- Al3GaGe2O10 [Cm, No. 8]: hybrid DFT (HSE06) (remark: doubtful: it includes the strain energy of another functional's geometry) energy of mixing from Ga2GeO5 and Al2GeO5 in the Cmcm structure 5.474 meV/atom